{"formula": "orthorhombic YPt2Si2", "sg": "Fmmm", "xc": "DFT (r2SCAN)", "reflectance (450 nm) [%]": 47, "reflectance (550 nm) [%]": 51, "reflectance (633 nm) [%]": 53, "reflectance (650 nm) [%]": 54}
{"formula": "tetragonal Ba3Zr2O6", "sg": "I4/mmm", "xc": "DFT (r2SCAN)", "colour CIELAB (L*)": 41, "colour CIELAB (a*)": -5, "colour CIELAB (b*)": -2, "colour CIELAB (C*)": 6}
{"formula": "rhombohedral BiAlSe2", "sg": "R-3m", "xc": "r2SCAN+rVV10", "unscreened plasma energy of free electrons [eV]": 4.60, "least unscreened plasma energy over polarisations [eV]": 0.72, "lowest plasmon [eV]": 1.73, "interband onset [eV]": 1.21, "width of clear window above plasmon [eV]": 0.00, "sunlight absorbed by an opaque piece [%]": 50}
{"formula": "tetragonal NiAuAl2", "sg": "P4/mmm", "xc": "DFT (r2SCAN)", "volume [Å³/atom]": 13.8}
{"formula": "Sc2MgIn5", "sg": "Amm2", "xc": "DFT (r2SCAN)", "colour CIELAB (L*)": 84, "colour CIELAB (a*)": 0.00, "colour CIELAB (b*)": 6, "colour CIELAB (C*)": 6}
{"formula": "triclinic CuRuF6", "sg": "P-1", "xc": "r2SCAN+U", "site moments (Cu) [μB]": 0.78, "site moments (Ru) [μB]": 1.17}
{"formula": "Cs2Ge2S5", "sg": "C2/c", "xc": "r2SCAN+rVV10", "bulk over shear modulus": 2.34, "longitudinal sound speed [km/s]": 2.68, "transverse sound speed [km/s]": 1.40, "mean sound speed [km/s]": 1.57, "Debye temperature [K]": 148, "minimum lattice thermal conductivity [W/(m K)]": 0.31}
{"formula": "tetragonal ScZrFeCo", "sg": "P4mm", "xc": "DFT (r2SCAN)", "plasma frequency [eV]": 3.75, "rms Fermi velocity [×10⁵ m/s]": 4.73, "resistivity times mean free path [×10⁻¹⁶ Ω m²]": 18.0, "lowest plasma frequency [eV]": 3.07, "highest plasma frequency [eV]": 4.04, "resistivity times mean free path along best axis [×10⁻¹⁶ Ω m²]": 15.4}